DFT results

At the M08-SO level, CdZrSi2O7 (C2) shows an onset of strong absorption (10 per μm) of 9.309 eV, a reflectance at 589 nm of 5.826 %, a refractive index at 589 nm of 1.636, an extinction coefficient at 589 nm of 0.000, a refractive index at 193 nm of 1.756 and an extinction coefficient at 193 nm of 0.000.

According to PBEsol, orthorhombic Al3Ga4N4P3 (Imm2) has a density of states within about 0.4 eV of the Fermi level of 0.081 states/eV per atom.

At the SevenNet-l3i5 (machine-learned potential) level, monoclinic C16H8F2N2Te2 (P21/c) (remark: doubtful: it includes the strain energy of another functional's geometry) shows a formation energy of -0.09 eV per atom.

According to PBEsol, hexagonal MgZr3C2 (P63/mmc) has a density of states within about 0.4 eV of the Fermi level of 0.557 states/eV per atom.